We ran r2SCAN molecular dynamics on one impact of a neutral 25 eV Ar atom on α-cristobalite SiO2(101) with 2.4 OSiMe3 and 2.4 OH per nm² (incident along the normal, on a line that passes 1.79 Å from H 0.4 Å above the top and 1.19 Å from H 0.1 Å below the top, slab at 0 K) (remark: the total energy wasn't well conserved; one trajectory, not a mean) and found that its maximum recoil energy Er,max of Si slab atoms is 1.36 eV, its maximum recoil energy Er,max of O slab atoms is 5.06 eV, its maximum recoil energy Er,max of H slab atoms is 0.61 eV and its maximum recoil energy Er,max of C slab atoms is 0.93 eV.